First-principles data

We ran DFT-PBE on Ca4Te3Se (space group Pm-3m) and found that its cell volume per atom is 31 Å^3/atom.
When Ni<sub>2</sub>Pt<sub>3</sub>Co<sub>2</sub>Mn (space group No. 99) is calculated with DFT-PBEsol (remark: doubtful), the largest atomic spin magnetic moment is 2.194 μB.
We ran DFT (r2SCAN) on Nb3CN2 (space group C2/m) (+3.6% uniaxial strain along [001]) and found that its DOS near E<sub>F</sub> (about ±0.4 eV) is 0.375 states/eV per atom, its energy difference ΔE with respect to the unstrained lattice is 15.76 meV per atom and its uniaxial stress (tension positive) is 12.23 GPa.
When GaLiCs<sub>2</sub>H<sub>4</sub>F<sub>2</sub> (space group No. 12) (-1% strain applied along the [001] axis) is calculated with DFT (LDA), the CBM effective mass is 0.54 m₀.